{"formula": "zinc telluride", "sg": "F-43m", "case": "zinc vacancies, q = -2", "xc": "DFT-PBEsol", "remark": "a lower structure may have been missed; this charge state may not be the stable one", "distance from the vacancy site to its 4 nearest Te neighbors [Å]": 2.42}